Calculated properties

Cs3K2NaP3H3 in R3; r²SCANh (remark: doubtful: it includes the strain energy of another functional's geometry); energy of mixing from CsNaPH and CsKPH in the P3m1 structure -0.837 meV/atom
Ir1 O4 Ru1 in I4_1md, neutral V_Ru, supercell size: 24 atoms; HISS; density of states within about 0.4 eV of the Fermi level 0.206 states/eV per atom
In1 Mg5 in Amm2; DFT-LDA; theoretical band gap 0.00 eV
Sm1 Te2 Tl1 in R-3m; TM; theoretical band gap 0.00 eV